At the DFT (PBEsol) level, MgZr$_3$N$_4$ (I4/mmm) shows a net magnetic moment μ of 0.00 μB/atom.

According to r²SCAN+rVV10, Sc5GaS4 (I4/m) has a density of 3.86 g cm⁻³, an E$_{compound}$ − E$_{competing}$ phases of 19 meV/atom, a cohesive energy per atom of 5.50 eV per atom and a density of states at the Fermi level of 0.34 per eV per atom.